Q: What does PET-OMat-S (machine-learned potential) give for Sn2Ge2SeTe3 (Cm, No. 8)?
A: The V/N is 30 Å3/atom.

Task: estimate the r2SCAN result for Na4HgCrO5 (Cmcm, No. 63).
Answer: maximum atom-resolved spin moment 1.970 μB